Computed values

Q: What does transition-state theory on HSE06-D3(BJ)//r²SCAN+rVV10 give for HfCl4 adsorbed on a full inhibitor layer of acetylacetone (enol) (bound by Hacac + OH* → C5H7O2* + H2O; 3.3 per nm²) on amorphous HfO2 with 6.7×10¹⁴ OH/cm² (1.19 nm² periodic slab, gas held at 10 Pa) (remark: not checked against measurements; one patch of a glass that a learned potential made; the adsorbed precursor has a lower state, perhaps behind a barrier; with estimated vibrations)?
A: The log10 of the fractional coverage of physisorbed or chemisorbed intact molecules in equilibrium with the gas at 250 °C, not counting reactions is -7.0.